1. In-Ga-O in the amorphous phase (In:Ga at. ratio 3:1), O atom (neighbours Ga at 1.81 Å (which has 4 O), Ga at 1.87 Å (5 O), In at 2.20 Å (6 O)), non-defective cell, melt-quench realization 5, spectrum broadened by 1 eV, photon energies calibrated using the experimental ZnO peak: r²SCAN with half a core hole (remark: not checked against measurements; a learned potential made the glass) O K-edge σ_abs at peak 1 of 3 1.10 Mb, σ_abs at O K-edge peak 2 of 3 0.85 Mb, O K-edge XANES intensity at the top of peak 3 of 3 (as a cross section) 0.98 Mb
2. amorphous Ga-Zn oxide (Ga:Zn = 5:1), O atom (neighbours Ga at 1.89 Å (which has 4 O), Ga at 1.90 Å (4 O), Ga at 1.96 Å (4 O)), defect-free, quenched sample 4, 1 eV broadening, energy scale calibrated to ZnO's measured peak: r²SCAN with a full core hole (remark: not checked against measurements; a learned potential made the glass) O K-edge σ_abs at peak 1 of 2 1.45 Mb, σ_abs at O K-edge peak 2 of 2 0.67 Mb
3. amorphous Ga-Zn oxide (Ga:Zn = 2:1), O atom (of a hydroxyl; neighbours Ga at 1.92 Å (which has 4 O), Zn at 2.01 Å (4 O), Zn at 2.18 Å (4 O); H at 0.985 Å; 0.98 Å from the defect) at interstitial H (charge +1; as a hydroxyl; nearest metals Ga at 2.4 Å, Zn at 2.5 Å, Ga at 2.7 Å, Ga at 2.8 Å and Zn at 2.8 Å), 1 eV broadening, energy scale calibrated to ZnO's measured peak: LAK with a full core hole on r²SCAN geometries (remark: not checked against measurements; a learned potential made the glass) O K-edge σ_abs at peak 1 of 2 1.71 Mb, σ_abs at O K-edge peak 2 of 2 0.78 Mb
4. In-Ga-O in the amorphous phase (In:Ga at. ratio 1:5), O atom (of a hydroxyl; neighbours Ga at 1.89 Å (which has 4 O), Ga at 2.00 Å (5 O); H at 0.967 Å; 0.97 Å from the defect) at interstitial H (charge +1; as a hydroxyl; nearest metals Ga at 2.5 Å, Ga at 2.5 Å, Ga at 2.7 Å, Ga at 2.8 Å and Ga at 3.1 Å), broadened by 1 eV, energy scale aligned to the experimental peak of ZnO: r²SCAN with a full core hole (remark: not checked against measurements; a learned potential made the glass) O K-edge σ_abs at peak 1 of 4 1.63 Mb, σ_abs at O K-edge peak 2 of 4 0.74 Mb, O K-edge XANES intensity at the top of peak 3 of 4 (as a cross section) 0.59 Mb, photoabsorption cross-section σ at O K-edge peak 4 of 4 0.54 Mb
5. amorphous In-Ga-Zn oxide (In:Ga:Zn = 1:4:1), O atom (of a hydroxyl; neighbours Ga at 1.83 Å (which has 4 O), Zn at 2.01 Å (5 O); H at 1.008 Å; 1.01 Å from the defect) at interstitial H (charge +1; as a hydroxyl; nearest metals Ga at 2.3 Å, Ga at 2.4 Å, Zn at 2.5 Å, Zn at 2.6 Å and Ga at 3.1 Å), 1 eV broadening, energy scale calibrated to ZnO's measured peak: r²SCAN with a full core hole (remark: not checked against measurements; a learned potential made the glass) O K-edge σ_abs at peak 1 of 3 1.24 Mb, σ_abs at O K-edge peak 2 of 3 1.24 Mb, O K-edge XANES intensity at the top of peak 3 of 3 (as a cross section) 0.45 Mb
6. amorphous Ga-Zn oxide (Ga:Zn = 1:1), O atom (neighbours Ga at 1.88 Å (which has 4 O), Ga at 1.91 Å (4 O), Zn at 1.91 Å (3 O); 2.35 Å from the defect) at an O vacancy (charge +2; the missing O was bonded to 1 Ga and 3 Zn; nearest metals Ga at 2.1 Å, Zn at 2.2 Å, Zn at 2.3 Å, Zn at 2.4 Å and Zn at 3.7 Å), 1 eV broadening, energy scale calibrated to ZnO's measured peak: r²SCAN with half a core hole (remark: not checked against measurements; a learned potential made the glass) O K-edge σ_abs at peak 1 of 3 1.10 Mb, σ_abs at O K-edge peak 2 of 3 0.78 Mb, O K-edge XANES intensity at the top of peak 3 of 3 (as a cross section) 0.70 Mb
7. a-In–Ga–Zn–O with cation ratio In:Ga:Zn = 3:2:1, O atom (neighbours Zn at 1.96 Å (which has 4 O), In at 1.99 Å (4 O), In at 2.07 Å (5 O)), non-defective cell, melt-quench realization 2, spectrum broadened by 1 eV, photon energies calibrated using the experimental ZnO peak: LAK with a full core hole on r²SCAN geometries (remark: not checked against measurements; a learned potential made the glass) O K-edge σ_abs at peak 1 of 4 0.64 Mb, σ_abs at O K-edge peak 2 of 4 0.97 Mb, O K-edge XANES intensity at the top of peak 3 of 4 (as a cross section) 0.86 Mb, photoabsorption cross-section σ at O K-edge peak 4 of 4 0.33 Mb
8. low-density non-crystalline InGaZnO₄ (mass density 5.53 g/cm³), O atom (neighbours Ga at 1.82 Å (which has 4 O), In at 2.04 Å (5 O), In at 2.26 Å (4 O); 3.21 Å from the defect) at an O vacancy (charge 0; the missing O was bonded to 2 In and 1 Ga; nearest metals In at 1.9 Å, In at 2.0 Å, Ga at 2.9 Å, Zn at 3.9 Å and Zn at 4.0 Å), broadened by 1 eV, energy scale aligned to the experimental peak of ZnO: LAK with a full core hole on r²SCAN geometries (remark: not checked against measurements; a learned potential made the glass) peak photoabsorption cross section in the single-peaked O K-edge spectrum 0.85 Mb
9. a-In–Ga–Zn–O with cation ratio In:Ga:Zn = 10:1:1, O atom (neighbours In at 2.07 Å (which has 5 O), In at 2.18 Å (6 O), In at 2.18 Å (6 O); 1.93 Å from the defect) at an O vacancy (charge +2; the missing O was bonded to 4 In; nearest metals In at 2.1 Å, In at 2.2 Å, In at 2.5 Å, In at 2.7 Å and In at 3.0 Å), broadened by 1 eV, energy scale aligned to the experimental peak of ZnO: r²SCAN with half a core hole (remark: not checked against measurements; a learned potential made the glass; includes a lasting rearrangement of the glass) O K-edge σ_abs at peak 1 of 4 1.17 Mb, σ_abs at O K-edge peak 2 of 4 0.67 Mb, O K-edge XANES intensity at the top of peak 3 of 4 (as a cross section) 0.78 Mb, photoabsorption cross-section σ at O K-edge peak 4 of 4 0.51 Mb
10. a-In–Ga–Zn–O with cation ratio In:Ga:Zn = 1:1:4, O atom (neighbours Ga at 1.86 Å (which has 4 O), Zn at 2.07 Å (5 O), Zn at 2.09 Å (4 O), In at 2.25 Å (5 O)), non-defective cell, melt-quench realization 5, spectrum broadened by 1 eV, photon energies calibrated using the experimental ZnO peak: r²SCAN with half a core hole (remark: not checked against measurements; a learned potential made the glass) O K-edge σ_abs at peak 1 of 4 1.02 Mb, σ_abs at O K-edge peak 2 of 4 0.90 Mb, O K-edge XANES intensity at the top of peak 3 of 4 (as a cross section) 0.85 Mb, photoabsorption cross-section σ at O K-edge peak 4 of 4 0.44 Mb
11. In-Zn-O in the amorphous phase (In:Zn at. ratio 2:1), O atom (neighbours In at 2.05 Å (which has 5 O), In at 2.13 Å (4 O), In at 2.19 Å (5 O); 3.24 Å from the defect) at an O vacancy (charge 0; the missing O was bonded to 3 In and 1 Zn; nearest metals In at 2.0 Å, In at 2.1 Å, In at 2.5 Å, Zn at 2.8 Å and In at 3.0 Å), broadened by 1 eV, energy scale aligned to the experimental peak of ZnO: r²SCAN with half a core hole (remark: not checked against measurements; a learned potential made the glass; it may ionize in a larger cell) O K-edge σ_abs at peak 1 of 2 0.62 Mb, σ_abs at O K-edge peak 2 of 2 1.18 Mb
12. In-Zn-O in the amorphous phase (In:Zn at. ratio 1:5), O atom (neighbours Zn at 1.90 Å (which has 4 O), Zn at 1.92 Å (4 O), Zn at 1.96 Å (4 O), In at 2.22 Å (5 O)), non-defective cell, melt-quench realization 1, spectrum broadened by 1 eV, photon energies calibrated using the experimental ZnO peak: LAK with a full core hole on r²SCAN geometries (remark: not checked against measurements; a learned potential made the glass) peak photoabsorption cross section in the single-peaked O K-edge spectrum 0.98 Mb
13. In-Zn-O in the amorphous phase (In:Zn at. ratio 1:2), O atom (neighbours Zn at 1.91 Å (which has 4 O), Zn at 1.94 Å (4 O), Zn at 1.97 Å (4 O), Zn at 2.01 Å (4 O)), non-defective cell, melt-quench realization 2, spectrum broadened by 1 eV, photon energies calibrated using the experimental ZnO peak: r²SCAN with a full core hole (remark: not checked against measurements; a learned potential made the glass) O K-edge σ_abs at peak 1 of 2 1.46 Mb, σ_abs at O K-edge peak 2 of 2 0.50 Mb
14. amorphous Ga-Zn oxide (Ga:Zn = 1:5), O atom (neighbours Zn at 1.90 Å (which has 4 O), Zn at 1.96 Å (4 O), Zn at 1.97 Å (4 O), Zn at 2.03 Å (4 O)), defect-free, quenched sample 4, 1 eV broadening, energy scale calibrated to ZnO's measured peak: LAK with a full core hole on r²SCAN geometries (remark: not checked against measurements; a learned potential made the glass) O K-edge σ_abs at peak 1 of 3 0.90 Mb, σ_abs at O K-edge peak 2 of 3 0.82 Mb, O K-edge XANES intensity at the top of peak 3 of 3 (as a cross section) 0.83 Mb
15. a-In–Ga–Zn–O with cation ratio In:Ga:Zn = 1:3:2, O atom (neighbours Ga at 1.87 Å (which has 4 O), Zn at 2.13 Å (5 O), Ga at 2.19 Å (5 O), In at 2.26 Å (6 O); 2.6 Å from the defect) at an O vacancy (charge +2; the missing O was bonded to 1 In and 2 Ga; nearest metals In at 2.2 Å, Ga at 2.4 Å, Ga at 2.8 Å, Ga at 2.9 Å and Zn at 3.0 Å), broadened by 1 eV, energy scale aligned to the experimental peak of ZnO: LAK with a full core hole on r²SCAN geometries (remark: not checked against measurements; a learned potential made the glass) O K-edge σ_abs at peak 1 of 4 1.22 Mb, σ_abs at O K-edge peak 2 of 4 0.52 Mb, O K-edge XANES intensity at the top of peak 3 of 4 (as a cross section) 0.73 Mb, photoabsorption cross-section σ at O K-edge peak 4 of 4 0.64 Mb
16. In₂O₃ with an amorphous structure, O atom (neighbours In at 2.07 Å (which has 5 O), In at 2.14 Å (5 O), In at 2.16 Å (6 O)), non-defective cell, melt-quench realization 7, spectrum broadened by 1 eV, photon energies calibrated using the experimental ZnO peak: LAK with a full core hole on r²SCAN geometries (remark: not checked against measurements; a learned potential made the glass) O K-edge σ_abs at peak 1 of 2 1.15 Mb, σ_abs at O K-edge peak 2 of 2 0.45 Mb